DFT results

monoclinic ordered Ba2.5Sr0.5OSe2 in C2/m
functional: DFT (PBEsol)
lowest Γ-point phonon frequency excluding acoustic modes (imaginary reported as negative): 42.37 cm^-1
one-third of the trace of the high-frequency dielectric tensor: 5.299
directionally averaged long-wavelength refractive index: 2.302

tetragonal strontium titanium niobium oxide Sr2TiNbO6 in I4/m, fixed Sr2AlNbO6 cell
functional: HSE06 hybrid DFT
calculated band gap: 0.00 eV

orthorhombic ordered Mg0.5Cd0.25Zn0.25Te0.5Se0.5 in Pmm2
functional: PBEsol+U
calculated band gap: 1.25 eV

orthorhombic ordered Ga0.75Al0.25P0.5As0.5 in Fmm2
functional: DD-RSH-CAM
calculated minimum direct band gap: 2.095 eV

orthorhombic ordered Hf0.5Zr0.5TaSi in Fmm2
functional: r2SCAN meta-GGA
λ: 0.364
electron mean free path at 300 K: 5.769 nm

rhombohedral CaMgSbI in R-3m
functional: r2SCAN+D3(BJ)
calculated band gap: 1.86 eV

tetragonal magnesium platinum zinc boride Mg2Pt4Zn2B in I4/mmm
functional: r2SCAN meta-GGA
basal-plane resistivity due to electron-phonon scattering at 300 K: 22.68 μΩ-cm
phonon-limited electrical resistivity ρc at 300 K: 14.60 μΩ-cm
λ: 0.498
electron mean free path at 300 K: 9.858 nm

tetragonal Ti-Au-In compound Ti3Au2In in P4/mmm
functional: r2SCAN meta-GGA
V/N: 17.7 Å³/atom

monoclinic cesium strontium magnesium sulfide Cs2SrMg2S4 in C2/m, (001) in-plane biaxial strain of -0.8%
functional: MACE-MPA-0+D3(BJ) (machine-learned potential)
ΔE vs. the undeformed cell: 0.707 meV per atom
average of the two in-plane principal stresses (tension taken as positive): -0.495 GPa

trigonal Sc-Pt compound Sc3Pt2 in P-3m1
functional: mBEEF
V/N: 20.3 Å³/atom

hexagonal Cu2AsTe in P-6m2
functional: r2SCAN meta-GGA
N(E) within ~0.2 eV of EF: 0.471 states/eV per atom
Fermi velocity averaged over the Fermi surface: 7.519 10⁵ m/s
directionally averaged bare plasma frequency: 7.316 eV
bare in-plane plasma frequency ωp,ab: 6.822 eV
intraband plasma frequency ωp (E ∥ c): 8.213 eV
direction-averaged resistivity scaling figure of merit (ρ0λ): 8.666 10⁻¹⁶ Ω m²

orthorhombic Ta-Nb-Au compound TaNbAu3 in Cmcm
functional: HISS
V/N: 17.3 Å³/atom